With r2SCAN meta-GGA, we obtain for Rb4OBr2 [I4/mmm] an E_form of -1.58 eV per atom.